Calculated properties

At the HSE06 level, a (100)-oriented surface of Ga3PtSr (I4mm) (6.5 Å film) shows a work function Φ of 3.78 eV. According to HSE12s, a (010) film of AlAg5La6 (about 8 Å thick ({110} on the underlying cubic axes)) has a work function Φ of 3.01 eV. At the PBEsol level, a (100)-oriented surface of Au4Pd3Y (Immm) (7.9 Å film) shows a work function Φ of 4.55 eV. At the r2SCAN level, a (11-20)-oriented surface of InNi2CoSb (P-6m2) (8.2 Å film) shows a work function Φ of 4.51 eV. At the HSEsol level, a (110) film of RhMnTiGe (about 13 Å thick, with Pb for the outermost Ge) (remark: doubtful: this k-mesh is coarse for a metal) shows a work function Φ of 4.37 eV. According to MS1, a (100) film of Sc2PdSi2 (about 13 Å thick (on the ordered crystal's own axes)) has a work function Φ of 3.60 eV. At the r2SCAN level, a neutral hafnium monovacancy (site 1 of 2) in a sheet of PtHf3S8 (36-atom cell) shows a work function Φ of 6.58 eV. At the r²SCAN+rVV10 level, a (110)-oriented surface of Ni2Pt2W (C2/m) (9.5 Å film) shows a work function Φ of 5.12 eV. According to r2SCAN, a (0001)-oriented surface of Zn3Ti (P63/mmc) (6.4 Å film) has a work function Φ of 4.24 eV. At the HSE06 level, the (100) surface of NbW (P4/nmm) (11.3 Å film) shows a work function Φ of 4.70 eV. According to r²SCAN+SOC, the (101) surface of RhAuIn4 (P4/mmm) (14.8 Å film) has a work function Φ of 4.17 eV. At the HSE06 level, the (110) surface of Ba3Rh (Cmcm) (12.2 Å film) shows a work function Φ of 2.32 eV. At the r2SCAN level, the (100) surface of Nb3WMo2 (Cmmm) (9.0 Å film) (remark: doubtful: the cells may differ in a second way, such as a distortion that only some of them made, so their differences needn't come from the stated change) shows a work function Φ of 4.48 eV. According to MGGAC, a (10-10) film of Al6Cu3Sr2 (about 13 Å thick (on the ordered crystal's own axes), with Ni for the outermost Cu) has a work function Φ of 2.94 eV. At the PBEsol level, a (110) film of RuV (about 8 Å thick, with Cu for the outermost Ru) shows a work function Φ of 4.41 eV. According to r²SCAN+rVV10, a sheet of CoTeI (Pmmn) (3 layers) has a work function Φ of 5.27 eV.